We ran revM06 on CuInSiS4 (I-4) and found that its computed band gap is 4.5 eV.
We ran PET-OMAD-S (machine-learned potential) on Cs2K2Cd2Te3Se (C2) and found that its volume is 38 Å³ per atom.
We ran r2SCAN on MgCdGe2P4 (I-4) and found that its computed band gap is 1.8 eV.
When trigonal AgCu3Al2 (P3m1, trigonal) is calculated with r2SCAN, the lattice constant a is 2.748 Å, the lattice constant c is 12.62 Å, the density is 7.093 g/cm³ and the mean distance to the nearest neighbour is 2.587 Å.